Computed values

According to TASK, H interstitial near the SiO<sub>2</sub>–Si(110) interface (d = 1.3 Å from interface 1 into a-SiO<sub>2</sub>, bonding: 2 Si (q = +1), 1 Si (q = -1)) (remark: one site in one model; a metastable level in HSE06; its rebonding leaves an atom further out short of a bond; its depth differs with its charge; the same calculation in HSE06 missed its lab check) has a Fermi energy relative to the Si VBM at which charge states +1 and 0 are equally stable of 0.59 eV.